Simulation summary

With r²SCAN+rVV10, we obtain for the ligand transfer F* + Htfac → tfac* + HF (tfac = trifluoroacetylacetonate), which hands tfac to a top Si atom (originally bonded to 3 O and 1 F) on α-cristobalite SiO2(101) with 4.9 F per nm² (1.63 nm² cell) a ΔZPE of activation from the adsorbed state of -0.07 eV, a ZPE correction to ETS (referenced to separated reactants) of -0.05 eV and a ZPE correction to the adsorption energy before reaction of 0.03 eV.
With r²SCAN+rVV10, we obtain for the reaction H(g) + F* → HF(g) (abstraction by a radical) at a surface Ge atom on (111) face of germanium capped with fluorine atoms (surface supercell of 1.25 nm²) a zero-point vibrational energy (ZPVE) correction to the barrier height, measured from the adsorbed state of 0.00 eV, a zero-point vibrational energy (ZPVE) correction to the TS energy, relative to the separated reactants of 0.01 eV and a ZPE correction to the adsorption energy of the unreacted adsorbed state of 0.01 eV.
With r²SCAN+rVV10, we obtain for the reaction O-H* + O-InMe2* → (O)2InMe* + CH4 (later ligand exchange; following O-H* + InMe3 → O-InMe2* + CH4; the grafted In is bonded to two O of the surface) on hydroxylated monoclinic HfO2(001), with 7.6 bridging OH per nm² (1.06 nm² cell) a zero-point energy correction to the activation energy of -0.15 eV and a ZPE correction to the reaction energy, to the separated products of -0.04 eV.
With r²SCAN+rVV10, we obtain for the reaction O-ZrCl3* + H2O → O-ZrCl2(OH)* + HCl (co-reactant's ligand exchange; following O-H* + ZrCl4 → O-ZrCl3* + HCl; the grafted Zr is bonded to one O and two OH of the surface) on La₂O₃ (0001) (hexagonal, hydroxylated, 10.0 OH/nm²) (surface supercell of 1.20 nm²) a zero-point vibrational energy (ZPVE) correction to the barrier height, measured from the adsorbed state of -0.15 eV, a zero-point vibrational energy (ZPVE) correction to the TS energy, relative to the separated reactants of -0.05 eV, a ZPE correction to the adsorption energy of the unreacted adsorbed state of 0.10 eV and a ZPE contribution to the overall reaction energy, with reactants and products both at infinite separation of -0.08 eV.
With r²SCAN+rVV10, we obtain for the reaction O-Ti(NEtMe)3* + H2O → O-Ti(NEtMe)2(OH)* + HNEtMe (co-reactant's ligand exchange; following O-H* + Ti(NEtMe)4 → O-Ti(NEtMe)3* + HNEtMe; the grafted Ti is bonded to one O of the surface) on hydroxylated anatase TiO2(001), with 4.7 terminal OH per nm² (1.28 nm² cell) (remark: the saddle covers only a later part of the step; the starting surface has a lower form) a zero-point-energy correction to the energy barrier from the initial state of the path of -0.08 eV and a zero-point vibrational energy (ZPVE) correction to the TS energy, relative to the separated reactants of 0.10 eV.
With r²SCAN+rVV10, we obtain for the reaction N-H* + Cu(hfac)(vtms) → N-Cu(vtms)* + Hhfac (first ligand exchange; vtms = vinyltrimethylsilane) on (0001) face of β-Si₃N₄ bearing 6.0 NH₂ and 6.0 NH per 100 Å² (simulation cell of area 1.50 nm²) (remark: the saddle may be that of another motion) a ΔZPE (adsorbed reactants → transition state) of -0.03 eV and a ZPE contribution to the barrier height measured from the separated reactants of -0.04 eV.
Calculations on the reaction CH3* + H* → CH4(g) (recombinative desorption) at two neighbouring top atoms (N-CH3 and N-H) on H-terminated InN(0001̄) apart from the reaction site (0.75 ML H coverage, 1.30 nm² surface cell) with r²SCAN+rVV10 (remark: its electronic state is in doubt; the saddle covers only part of the step) yield a ZPE correction to the barrier of -0.30 eV.
With r²SCAN+rVV10, we obtain for the ligand transfer F* + BFCl2 → Cl* + BF2Cl, which hands Cl to a top Zn atom (originally bonded to 4 F and 1 O) on fluorinated wurtzite ZnO(101̄0) with 11.9 F/nm² (cell area 1.34 nm²) (remark: the surface is metastable, as it has a lower form) a ΔZPE of activation from the adsorbed state of -0.02 eV, a ZPE correction to ETS (referenced to separated reactants) of 0.03 eV, a ZPE correction to the adsorption energy before reaction of 0.04 eV and a ZPE(separated products) − ZPE(separated reactants) of 0.02 eV.
Calculations on the ligand transfer F* + Al(C2H5)3 → C2H5* + AlF(C2H5)2, which hands C2H5 to a top Al atom (originally bonded to 4 F and 2 O) on amorphous AlOF (cell area 1.39 nm²) with r²SCAN+rVV10 (remark: one site of one small amorphous model; the saddle may be that of another motion; the starting site has a lower form) yield a ΔZPE of activation from the adsorbed state of 0.03 eV and a ZPE correction to ETS (referenced to separated reactants) of 0.06 eV.
Calculations on the reaction O-H* + SiH(NMe2)3 → O-SiH(NMe2)2* + HNMe2 (first ligand exchange) on hydroxylated alpha-Al₂O₃(0001) (5.1 terminal and 5.1 bridging OH per nm²) (surface supercell of 1.37 nm²) with r²SCAN+rVV10 yield a zero-point vibrational energy (ZPVE) correction to the barrier height, measured from the adsorbed state of -0.09 eV, a zero-point vibrational energy (ZPVE) correction to the TS energy, relative to the separated reactants of -0.06 eV, a ZPE correction to the adsorption energy of the unreacted adsorbed state of 0.03 eV and a ZPE contribution to the overall reaction energy, with reactants and products both at infinite separation of 0.01 eV.
Calculations on the reaction AsH2C(CH3)3(g) + CH3* → AsHC(CH3)3* + CH4(g) (exchange with a surface group; the molecule's H atom bonds to the surface group's C atom, and the rest of the molecule stays on the surface) at a surface Ga atom at the trench's edge on otherwise clean GaAs(001)-β2(2×4) (a neighbouring As bears H, 2.55 nm² cell) with r²SCAN+rVV10 yield a zero-point vibrational energy (ZPVE) correction to the barrier height, measured from the adsorbed state of -0.09 eV, a zero-point vibrational energy (ZPVE) correction to the TS energy, relative to the separated reactants of -0.08 eV, a ZPE correction to the adsorption energy of the unreacted adsorbed state of 0.01 eV and a ZPE contribution to the overall reaction energy, with reactants and products both at infinite separation of 0.02 eV.
Calculations on the reaction NH3(g) + CH3* → NH2* + CH4(g) (exchange with a surface group; the molecule's H atom bonds to the surface group's C atom, and the rest of the molecule stays on the surface) at a surface Ga atom on otherwise clean GaN(101̄0) at ε∥ = +1.5% (adjacent N-H group, surface supercell of 1.35 nm²) with r²SCAN+rVV10 yield a zero-point vibrational energy (ZPVE) correction to the barrier height, measured from the adsorbed state of -0.16 eV, a zero-point vibrational energy (ZPVE) correction to the TS energy, relative to the separated reactants of -0.03 eV, a ZPE correction to the adsorption energy of the unreacted adsorbed state of 0.13 eV and a ZPE contribution to the overall reaction energy, with reactants and products both at infinite separation of 0.03 eV.
Calculations on the reaction AsH2C(CH3)3(g) → AsHC(CH3)3* + H* (dissociative adsorption; AsHC(CH3)3 goes to the Ga atom and H to the P atom) at two bonded surface atoms (bare Ga and bare P) on bare GaP(110) (simulation cell of area 1.25 nm²) with r²SCAN+rVV10 yield a ΔZPE (adsorbed reactants → transition state) of -0.10 eV, a ZPE contribution to the barrier height measured from the separated reactants of -0.08 eV, a ZPE correction to the pre-reaction adsorption energy of 0.02 eV and a zero-point correction to the energy of reaction, from isolated reactants to the product of 0.02 eV.
With r²SCAN+rVV10, we obtain for the etch step (*Si)2(*SiCl)SiCl → the surface without it + SiCl2(g) (SiCl2 leaving, with its neighbour's Cl; doped with P; P in place of a subsurface Si, two bonds from the site) on (2×1)-reconstructed Si(100) surface with each dimer atom capped by a single Cl (in-plane cell area of 1.18 nm²) (remark: a state is metallic, and so sensitive to the k-mesh; the saddle covers only part of the step) a ΔZPE for the barrier (transition state minus initial state) of -0.08 eV.
With r²SCAN+rVV10, we obtain for the reaction CCTBA → CO* + C11H10Co2O5* (dissociative adsorption) on bare Pt(111) (1.07 nm² cell) (remark: its electronic state is in doubt) a zero-point vibrational energy (ZPVE) correction to the barrier height, measured from the adsorbed state of -0.01 eV, a zero-point vibrational energy (ZPVE) correction to the TS energy, relative to the separated reactants of -0.05 eV, a ZPE correction to the adsorption energy of the unreacted adsorbed state of -0.04 eV and a ΔE_ZPE of the product state, referenced to the separated reactants of -0.04 eV.